Calculated properties

When AcRuGa<sub>2</sub> (space group No. 63) is calculated with DFT-r2SCAN, the volume per atom is 22 Å3/atom. When Sc<sub>2</sub>Rh<sub>3</sub>Si<sub>5</sub> (space group No. 128) is calculated with DFT-r2SCAN, the total magnetic moment per atom is 0.0 μB/atom.